DFT results

compound & symmetry & case & theory & remark & result \\
\hline
orthorhombic ZnAg$_{2}$ & Fmmm & - & WC & - & N(E) within ~0.2 eV of E$_{F}$ 0.270 states/eV per atom; average Fermi velocity 11.44 10⁵ m/s \\
hexagonal Li$_{5}$Se & P$\bar{6}$2m & on the lattice of Ag5Se & DFT-HSE06 & - & N(E) within ~0.2 eV of E$_{F}$ 0.270 states/eV per atom \\
VCo3Al2 & P4/mmm & +2.4% uniaxial strain along [001], other dimensions held & DFT-HSE06 & - & N(E) within ~0.2 eV of E$_{F}$ 0.353 states/eV per atom; degree of spin polarisation around E$_{F}$ 34.59 %; largest atomic spin magnetic moment 1.588 μ_B \\
hexagonal ZnSc$_{3}$C & P6$_{3}$/m & on the lattice of Sc3ZnO & PBEsol+U & - & N(E) within ~0.2 eV of E$_{F}$ 0.708 states/eV per atom \\
tetragonal Pd$_{3}$Hf$_{5}$ & P4/mmm & - & DFT-r2SCAN & - & N(E) within ~0.2 eV of E$_{F}$ 0.719 states/eV per atom \\
trigonal Al$_{5}$Cu & P$\bar{3}$m1 & - & OFR2 & - & N(E) within ~0.2 eV of E$_{F}$ 0.409 states/eV per atom \\
monoclinic CuMo & P2$_{1}$/m & - & DFT-r2SCAN & - & N(E) within ~0.2 eV of E$_{F}$ 0.505 states/eV per atom; average Fermi velocity 4.764 10⁵ m/s; ħω_p (directional average) 5.654 eV; orientation-averaged ρλ product 9.357 10⁻¹⁶ Ω m² \\
B2 MnNi & - & +3% uniaxial strain along [001] & r2SCAN+SOC & - & N(E) within ~0.2 eV of E$_{F}$ 0.440 states/eV per atom; largest atomic spin magnetic moment 3.829 μ_B; largest absolute orbital contribution to an atom's magnetic moment 0.048 μ_B \\
tetragonal GaSr$_{2}$O$_{4}$ & I4/mmm & - & DFT-PBEsol & doubtful: the average over energy may be far from the value at the Fermi level itself, and can even change the other way & N(E) within ~0.2 eV of E$_{F}$ 1.349 states/eV per atom \\
h-ditungsten trinitride & - & - & r2SCAN+D3(BJ) & - & N(E) within ~0.2 eV of E$_{F}$ 0.356 states/eV per atom \\
tetragonal ZnNb$_{2}$Hf$_{2}$ & I4/mmm & - & DFT-PBEsol & - & N(E) within ~0.2 eV of E$_{F}$ 0.990 states/eV per atom; shear modulus (VRH average) 52.41 GPa; modulus of elasticity (Hill average) 139.2 GPa; single-crystal elastic constant C11 204.1 GPa; single-crystal elastic constant C12 105.0 GPa; single-crystal elastic constant C13 106.9 GPa \\
trigonal Y$_{3}$AsS$_{2}$ & P$\bar{3}$m1 & on the lattice of Sc3AsS2 & DFT-r2SCAN & - & N(E) within ~0.2 eV of E$_{F}$ 0.302 states/eV per atom; ħω_p (directional average) 5.537 eV; ab-plane unscreened plasma frequency 5.759 eV; c-axis Drude plasma frequency 5.064 eV; orientation-averaged ρλ product 14.21 10⁻¹⁶ Ω m²; basal-plane ρλ 13.01 10⁻¹⁶ Ω m² \\
hexagonal CuAg & P6$_{3}$/mmc & - & vdW-DF3-opt2 & - & N(E) within ~0.2 eV of E$_{F}$ 0.274 states/eV per atom; average Fermi velocity 8.033 10⁵ m/s \\
hexagonal Cr$_{3}$Ta$_{4}$ & P6/mmm & +3.6% uniaxial strain along [0001], other dimensions held & DFT-PBEsol & - & N(E) within ~0.2 eV of E$_{F}$ 0.809 states/eV per atom; energy relative to the unstrained structure 22.81 meV per atom; σ$_{uniaxial}$ (tensile > 0) 12.91 GPa \\
tetragonal PdBaN & P4$_{2}$/mmc & - & DFT-PBEsol & - & N(E) within ~0.2 eV of E$_{F}$ 0.398 states/eV per atom; shear modulus (VRH average) 37.48 GPa; modulus of elasticity (Hill average) 98.70 GPa; single-crystal elastic constant C11 208.1 GPa; single-crystal elastic constant C12 55.84 GPa; single-crystal elastic constant C13 50.72 GPa \\
tetragonal AgAuMg$_{6}$ & I4/mmm & - & HISS+SOC & - & N(E) within ~0.2 eV of E$_{F}$ 0.256 states/eV per atom \\
WRuIrCu & Pmmm & - & AM05 & - & N(E) within ~0.2 eV of E$_{F}$ 0.566 states/eV per atom; average Fermi velocity 3.665 10⁵ m/s \\
Zn3In & I4/mmm & - & HSEsol+SOC & - & N(E) within ~0.2 eV of E$_{F}$ 0.275 states/eV per atom \\
trigonal SnZrHfC & P$\bar{3}$m1 & - & vdW-DF-cx & - & N(E) within ~0.2 eV of E$_{F}$ 0.378 states/eV per atom \\
RuRhCdSn & F-43m & on the lattice of RuRhZnSn & rev-vdW-DF2 & - & N(E) within ~0.2 eV of E$_{F}$ 0.319 states/eV per atom; average Fermi velocity 7.077 10⁵ m/s \\
tetragonal Al$_{2}$Ag$_{2}$La & I4/mmm & on the lattice of LaAg2Sn2 & DFT-HSE06 & - & N(E) within ~0.2 eV of E$_{F}$ 0.676 states/eV per atom \\
hexagonal HfZr$_{2}$N & P6$_{3}$/mmc & on the lattice of Zr2TiN & HSEsol & - & N(E) within ~0.2 eV of E$_{F}$ 0.577 states/eV per atom \\
Ba3SrZn2Bi2Sb2 & Pm & - & rev-vdW-DF2 & - & N(E) within ~0.2 eV of E$_{F}$ 0.123 states/eV per atom \\
orthorhombic GaZnHfMg & Pmmm & +0.75% biaxial strain in the (010) plane & DFT (LDA) & - & N(E) within ~0.2 eV of E$_{F}$ 0.346 states/eV per atom; average Fermi velocity 6.160 10⁵ m/s \\